Computed values

RPBE//r2SCAN+rVV10 predicts that the reaction SiH2(g) + H* → SiH3* (insertion in a surface bond) at a surface N atom on hydrogen-terminated GaN(000-1) surface (H on three top atoms in four, 1.05 nm² cell) (remark: not checked against measurements; a structure isn't fully relaxed) has a transition state energy with respect to the isolated reactants of 0.74 eV.

r2SCAN predicts that Cu substituting for Al at the Σ5 (210)[001] symmetric tilt grain boundary in CsCl-type RuAl (one solute atom per 1.19 nm²) (remark: not checked against measurements; the host has moments that may be an artifact) has a Rice-Wang embrittlement energy per solute atom, signed negative for embrittlers and positive for cohesion enhancers, solute at its lowest-energy site on either fracture surface of -0.20 eV, a work of separation with solute minus that without, per area (solute at the most stable site of either fracture surface) of -0.03 J/m^2 and an E(solute at its most stable site on either fracture surface) − E(solute substituted in bulk RuAl) of -0.71 eV.

HSE06 on r2SCAN geometries gives a Ga atom (bonded to 5 O at 1.87 to 2.04 Å) (the higher in coupling of 2 such) in amorphous Ga-Zn mixed oxide with a molar Ga-to-Zn ratio of 5:1 (defect-free, quenched sample 7) (remark: such values missed their lab check; a learned potential made the glass) a ⁷¹Ga QCC (C_Q) of 8.0 MHz.

r2SCAN predicts that interstitial Au in BN (space group F-43m) (remark: the spin is unsure; a lower state may be missing; the guest may have taken a host atom's site) has an unpaired-electron count n_unp at a net charge of +2 of 1, an unpaired-electron count n_unp at a net charge of +1 of 0.0, an unpaired-electron count n_unp at a net charge of -1 of 0.0 and a local magnetic moment on the Au atom in charge state +2, within its PAW sphere of 0.29 μB.

optB88-vdW//rev-vdW-DF2 gives the reaction Hf(CH3)2Cp2* + H* → Hf(CH3)2(Cp)* + CpH* on Hf/N-terminated HfN(100) (remark: the same calculation in rev-vdW-DF2 missed its lab check; an adsorbed state has a lower form, perhaps behind a barrier; the saddle is only one stage's, and another may be higher; a lower minimum lies just before the saddle; DFT didn't follow the whole path) a barrier height from the separately adsorbed reactants of 1.39 eV.

rev-vdW-DF2//r2SCAN+rVV10 gives the reaction H2O(g) → O(surface) + H2(g) on initially bare Ir(111), after adsorbing 1.3 O per nm² (0.76 nm² cell) (remark: r2SCAN+rVV10 missed its lab check) a mean reaction energy between zero coverage and this coverage of 0.49 eV.

r2SCAN predicts that a (V_O + 2H) defect near the interface of Al2SiO5 with the GaN(0001) substrate (0.8 Å into the amorphous Al2SiO5 from interface 1, the Ga face, (0001), of GaN against Al2SiO5) (remark: one site in one model; the passivant doesn't stay bonded at the defect; its depth differs with its charge; the same calculation in HSE06 missed its lab check) has a +4/+2 trap level above the GaN valence band edge of 0.64 eV.

HSE06 gives an Al vacancy near the interface of Si3N4 on the polar faces of Al0.25Ga0.75N (3.9 Å into the Al0.25Ga0.75N from interface 2, the N face, (000-1), of Al0.25Ga0.75N against Si3N4, at a site bonded to 4 N) (remark: one site in one model; the defect moves or rebonds away from this site; this method missed its lab check; includes rebonding) a ΔQ between the relaxed geometries of charge states +3 and +1 of 11.5 amu^½ Å.

r2SCAN molecular dynamics gives the recoil ejection of HfF from the surface of HfO2(-111) in its monoclinic phase, terminated by 2.3 terminal and 2.3 bridging OH per square nanometre, with OH then replaced by F at a density of 3.1 per square nanometre (kick along the outward normal to the group HfF as a whole with ligands that it shared with its neighbours, which has 6 Hf-O and 1 F-Hf bonds to the surface and whose Hf lies 2.01 Å below the highest atom, 1.31 nm² cell at 0 K, one trajectory after a recoil of 20.18 eV, the departing fragment being the kicked atoms with any ligands that hung on them, less any that have broken away) (remark: may be off, as the trajectory didn't conserve energy well) a rise of the leaving fragment at t = 11.8 fs of 0.51 Å, a rise of the leaving fragment at t = 25.3 fs of 1.04 Å, a rise of the leaving fragment at t = 38.8 fs of 1.50 Å, a rise of the leaving fragment at t = 56.8 fs of 2.04 Å, a rise of the leaving fragment at t = 75.95 fs of 2.51 Å and a rise of the leaving fragment at t = 101.45 fs of 3.01 Å.

PBEsol on HSE06 geometries gives C on N's site next to O on N's site in Si2N2O (space group Cmc21) (charge +1, spin 1/2, about C1 symmetry, nucleus: O with 3 Si at 1.76 to 1.80 Å, part of the defect, 2.8 Å from the atom with the most spin) an isotropic hyperfine interaction with the oxygen-17 nucleus of 1.56 MHz, an anisotropic part b of the ¹⁷O hyperfine interaction (A∥ = a_iso + 2b) of 0.15 MHz, a ¹⁷O NQCC of 6.10 MHz and a Voronoi spin population of the atom of 0.000 electrons.

r2SCAN+rVV10 gives Mg-Si co-doped h-BN-like GaN (16.7% Mg, 16.7% Si of cation sites), constrained to be planar (clamped to the wurtzite phase's (0001) plane at -2% biaxial strain, one quasi-random Ga32Mg8Si8N48 cell) an effective coordination number (ECN) of Ga of 3.2, a mean bond length at Ga sites of 1.834 Å, an effective coordination number (ECN) of Mg of 3.6, a mean bond length at Mg sites of 1.957 Å, an effective coordination number (ECN) of Si of 3.3 and a mean bond length at Si sites of 1.696 Å.

one-shot HSE06 on r2SCAN+rVV10 orbitals and geometries gives a slab model of the antipolar orthorhombic Pbca HfO2 (001) surface (free-standing, 6 cation layers) (indexed on a 10.0 × 5.2 × 5.0 Å cell, bare, doped with 2 La for Hf and 1 O vacancy per 52 Å² cell, dopants in the outermost cation layer) (remark: the same calculation in r2SCAN+rVV10 missed its lab check) an energy of segregation from the slab's innermost layers (negative when energetically favourable) of -1.128 eV per La.